Formula	Space group	Theory	Remark	E_mix (ref. ScNb8 and ScTa8, both I4/mmm) [meV/atom]
ScTa3Nb5	Imm2	r2SCAN-L	doubtful: it includes the strain energy of another functional's geometry	1.258